Simulation summary

tetragonal Sc3Ni2Ag in P4/mmm
functional: r2SCAN
bare intraband plasma frequency ħω_p: 5.40 eV
lowest unscreened intraband plasma energy over electric-field directions: 4.52 eV
lowest plasmon frequency: 12.17 eV
−ε′/ε″ (633 nm): 0.21
opaque-surface solar absorptance α_sol: 40 %
visible light transmittance of a 10 nm film: 49 %

Ca2Pd4Sn3Bi in P-4m2
functional: r2SCAN
bare intraband plasma frequency ħω_p: 4.76 eV
lowest unscreened intraband plasma energy over electric-field directions: 2.88 eV
lowest plasmon frequency: 11.61 eV
−ε′/ε″ (633 nm): 1.1
opaque-surface solar absorptance α_sol: 33 %
visible light transmittance of a 10 nm film: 49 %

cubic YMgPdPt in F-43m
functional: r2SCAN
bare intraband plasma frequency ħω_p: 6.06 eV
lowest plasmon frequency: 11.63 eV
−ε′/ε″ (633 nm): 1.1
opaque-surface solar absorptance α_sol: 28 %
visible light transmittance of a 10 nm film: 47 %
mean imaginary dielectric constant ε₂ due to interband transitions at wavelengths of 800 to 2500 nm: 36

Sc2AgS in Cmcm
functional: r2SCAN
bare intraband plasma frequency ħω_p: 3.51 eV
lowest unscreened intraband plasma energy over electric-field directions: 1.89 eV
lowest plasmon frequency: 11.65 eV
−ε′/ε″ (633 nm): 0.78
opaque-surface solar absorptance α_sol: 43 %
visible light transmittance of a 10 nm film: 48 %